Computed values

InGaZnO$_4$ in P2/m, monoclinic, (Va$_{\mathrm{Ga}}$–Al$_{\mathrm{Ga}}$) defect complex, ordered-cation model, N↑ − N↓ equivalent to 0 μB at q = -1 and 1 μB at q = -2, q = -1 not in its lowest-energy configuration but a metastable one
functional: r2SCAN meta-GGA
remark: one charge is never the lowest (negative U); a lower electronic state was found; other motions may carry the capture; less sure for a partly filled level; such barriers missed their lab check, and real ones can be far lower
Marcus capture barrier (electron capture at charge -1): 0.63 eV

unsupported 8-cation-layer (101) slab cleaved from ferroelectric o-HfO$_2$ (Pca21), polar c axis, 2 N substituting 3 O, 1 times on each face per 36 Å² cell, positive and negative faces as set by the polarization at the cut
functional: r2SCAN on r2SCAN+rVV10 geometries
remark: not checked against measurements; the film left that phase as it relaxed, and what it became depends on the search; the bare film is only metastable
energy change from the bare film (per 3 O replaced by 2 N, taking up NH3 and giving off H2O, negative if favorable): 3.885 eV

Ge dangling-bond defect of the Ge_2O≡Ge type near the interface of HfO$_2$ on Ge(001), 0.4 Å into the Ge from interface 2, the lower (001) face of Ge against HfO2, total charge 0, reaction: among the atoms of Ge• + HF, a step that breaks Ge-O, O-Hf, O-Hf, O-Hf, Hf-O, Hf-O, Hf-O, O-Hf, O-Hf, O-Hf, O-H and Hf-F and forms Ge-F and Ge-H
functional: HSE06 hybrid DFT
remark: one path at one site in one model; the start was held apart, and is no minimum; may include a change elsewhere in the stack; the path dips below its start; not checked against measurements
energy of the initial state relative to the neutral dangling bond alone and HF in the gas: -0.61 eV

monoclinic ZrO$_2$ in P2$_1$/c, monoclinic, point defect Bi$_{\mathrm{Zr}}$, charge 0, spin 1/2, about C1 symmetry, nucleus: O with 2 Zr at 2.03 to 2.14 Å and 1 Bi at 2.13 Å, 2.13 Å from the atom with the most spin
functional: HSE06 hybrid DFT
remark: this charge is never the stable one
isotropic ¹⁷O hyperfine coupling a: -42.2 MHz
axial ¹⁷O hyperfine coupling b (A∥ = a + 2b): -19.5 MHz
quadrupole coupling eQVzz/h of ¹⁷O: -3.50 MHz
field-gradient asymmetry η: 0.34
net spin on the atom (in its Voronoi cell): 0.112 electrons
net s spin on the atom (in its PAW sphere): 0.006 electrons

the reaction Si2H6* → 2 SiH3* on Si-terminated tetragonal MoSi2(112) precovered with 4.0 N(CH3)2 per nm², 1.24 nm² cell
functional: rev-vdW-DF2
remark: not checked against measurements; an adsorbed state may be short-lived
reaction energy (each species adsorbed separately): -0.37 eV

reaction of the HF$_2$⁻ anion with InCl$_2$(H$_2$O)–OIn(OH)$_2$(H$_2$O) (model compound for In$_2$O$_3$) that cleaves the In–O linkage in water, microsolvated by 3 extra waters, 1 mol/L etchant, metal binds the entering ligand first
functional: PBE0-D3(BJ)/SMD//B3LYP-D4
remark: this method missed its lab check; includes the metal's uptake of water; the metal may hold too few waters; forms with a further bridge, which can be much lower, were left out
Gibbs energy of the reactant complex relative to the separated reactants (25 °C): -38.0 kJ/mol
Gibbs energy of the first transition state relative to the separated reactants (In-F forms, 25 °C): -22.7 kJ/mol
Gibbs energy of the first intermediate relative to the separated reactants (with the bond whole and a new group other than water on the metal, 25 °C): -54.8 kJ/mol
Gibbs energy of the second transition state relative to the separated reactants (In-F forms, 25 °C): -24.2 kJ/mol
Gibbs energy of the second intermediate relative to the separated reactants (with the bond whole and a new group other than water on the metal, 25 °C): -62.6 kJ/mol
Gibbs energy of the third transition state relative to the separated reactants (2 H transfers, 25 °C): -22.6 kJ/mol

cubic Y2O3 in Ia-3, Ge on Y's site next to interstitial H, charge 0, C1 symmetry, local vibrational mode: the 3rd highest of 3, a bend or wag of H across its bond to O
functional: r2SCAN meta-GGA
share of the mode's kinetic energy (on the defect's H): 0.90
share of the mode's kinetic energy (on an O 1.00 Å from the defect's H): 0.06
angle of the motion from a ⟨110⟩ direction (for the defect's H): 14 degrees

β-Si$_3$N$_4$(0001) with NH$_2$ and NH coverages of 6.0 and 6.0 nm⁻², band of the symmetric N-H stretch of NH2 bonded to Hf (2 modes per cell) at the reacting site after the step N-Hf(NH2)(NMe2)2* + NH3 → N-Hf(NH2)2(NMe2)* + HNMe2 (earlier: Hf(NMe2)4 binds at N-H and loses NMe2 as HNMe2, then NH3 replaces the grafted group's NMe2 with NH2, releasing HNMe2), computational cell 1.5 nm² in area
functional: r2SCAN+rVV10
remark: not checked against measurements; the product may have lower forms
infrared intensity (per cell, field normal to the surface): 1.0 km/mol